First-principles data

LiAu2Sn in Fm-3m, (110) surface by DFT-r2SCAN → surface energy γ 0.56 J/m^2
intermetallic BaPt2Au in No. 166, (10-14) surface by DFT-r2SCAN → surface energy γ 0.90 J/m^2
Pu2C3-type Y2C3, (211) surface by DFT-r2SCAN → surface energy γ 1.21 J/m^2
TiNbB4 (titanium niobium boride) in No. 191, (11-24) surface by DFT-PBEsol → surface energy γ 3.01 J/m^2
Co7Ge (cobalt germanide) in No. 225, (331) surface by DFT-r2SCAN → surface energy γ 2.29 J/m^2
Cs2Rb3KTa2O8 in No. 146, (14-50) surface by DFT-r2SCAN (remark: perhaps lowered by a distortion) → surface energy γ 0.29 J/m^2
Ga2Al3O8 in C2/m, (111) surface by DFT-r2SCAN → surface energy γ 0.79 J/m^2
ZnAlNOF6 in Imma, (010) surface by r2SCAN+rVV10 (remark: perhaps lowered by a distortion) → surface energy γ 0.39 J/m^2
NbPO2N2 in No. 109, (100) surface by DFT-r2SCAN → surface energy γ 0.87 J/m^2
intermetallic LiLaMg2 in No. 129, (112) surface by DFT-r2SCAN → surface energy γ 0.86 J/m^2
Pb3Bi2Te6 (lead bismuth telluride) in No. 166, (0001) surface by r2SCAN+rVV10 → surface energy γ 0.15 J/m^2
CdZnSb4 in P41, (110) surface by DFT-r2SCAN → surface energy γ 0.46 J/m^2
intermetallic Zr8Tc in No. 148, (21-31) surface by DFT-r2SCAN → surface energy γ 1.76 J/m^2
ScMo2B4P in No. 187, (10-12) surface by DFT-r2SCAN → surface energy γ 2.26 J/m^2
Ti4Fe5Sb4 in P-43m, (111) surface by DFT-r2SCAN → surface energy γ 1.58 J/m^2
WSi in P-6m2, (21-30) surface by DFT-r2SCAN → surface energy γ 2.57 J/m^2
CuI in C2/m, (40-1) surface by r2SCAN+rVV10 → surface energy γ 0.15 J/m^2
intermetallic Pd6Zn5 in No. 139, (001) surface by DFT-r2SCAN → surface energy γ 1.55 J/m^2
CsSnBi in P63mc, (21-30) surface by DFT-r2SCAN → surface energy γ 0.33 J/m^2
ScZrTc4 in P63mc, (11-23) surface by DFT-r2SCAN → surface energy γ 2.66 J/m^2
Ba2MgNbO6 in Fm-3m, (311) surface by DFT-r2SCAN → surface energy γ 0.85 J/m^2
SrGe4O9 in P321, (10-10) surface by DFT-r2SCAN → surface energy γ 1.15 J/m^2
Rb3TaO3(O2) in No. 14, (110) surface by DFT-r2SCAN (remark: perhaps lowered by a distortion) → surface energy γ 0.27 J/m^2
Cs2CdGeTe4 in C2/c, (001) surface by r2SCAN+rVV10 → surface energy γ 0.21 J/m^2